Computed values

Ge(111) whose top-layer Ge atoms each carry one H, etch step Br2(g) → Br (on a further Ge) + Br (on the site's own Ge), with the surface's Ge-Ge and Ge-Ge (the named bond) parted (the first reaction of Br2 near the Ge-Ge back bond of (*Ge)2GeBr2; once the site has reacted with 1 HBr), 1.25 nm^2 surface supercell by r2SCAN+rVV10 -> Br-Br interatomic distance at the saddle point, a bond the reaction breaks 2.48 Å, ν_imag of the transition state (lower bound) 50 cm^-1